{"formula": "orthorhombic SrZnGa", "sg": "Imm2, No. 44", "case": "(100) facet, 9.2 Å thick film", "xc": "HISS", "mean density of states in a window of roughly ±0.2 eV centred on EF [states/eV per atom]": 0.357}
{"formula": "rhombohedral Co₄Cu", "sg": "R3̄m, No. 166", "case": "(0001) facet, 10.1 Å thick film", "xc": "r²SCAN", "mean density of states in a window of roughly ±0.2 eV centred on EF [states/eV per atom]": 0.498, "near-EF spin polarization [%]": -45.78, "highest spin moment of any atom [μ_B]": 1.841}
{"formula": "LaRhBN", "sg": "P4/nmm", "case": "(001) surface, 22.4 Å film", "xc": "HSE", "mean density of states in a window of roughly ±0.2 eV centred on EF [states/eV per atom]": 0.185}
{"formula": "monoclinic Sc₆As₂S", "sg": "C2/m, No. 12", "case": "(110) facet, 14.1 Å thick film", "xc": "GGA-PBEsol", "mean density of states in a window of roughly ±0.2 eV centred on EF [states/eV per atom]": 1.218}
{"formula": "tetragonal Ag₃SiTe₄", "sg": "I4̄2m, No. 121", "case": "(100) facet, 15.4 Å thick film", "xc": "r²SCAN", "mean density of states in a window of roughly ±0.2 eV centred on EF [states/eV per atom]": 0.401}
{"formula": "tetragonal W₃MoCr₂", "sg": "P4/mmm, No. 123", "case": "(101) facet, 5.8 Å thick film", "xc": "r²SCAN", "mean density of states in a window of roughly ±0.2 eV centred on EF [states/eV per atom]": 0.811, "near-EF spin polarization [%]": 11.70, "highest spin moment of any atom [μ_B]": 3.495}
{"formula": "Nb2RuAl3", "sg": "P63/mmc", "case": "(10-10) surface, 4.5 Å film", "xc": "GGA-PBEsol", "mean density of states in a window of roughly ±0.2 eV centred on EF [states/eV per atom]": 0.593}
{"formula": "trigonal Ni₂AgAl₃", "sg": "P3m1, No. 156", "case": "(112̄0) facet, 5.6 Å thick film", "xc": "r²SCAN", "remark": "doubtful", "mean density of states in a window of roughly ±0.2 eV centred on EF [states/eV per atom]": 0.675}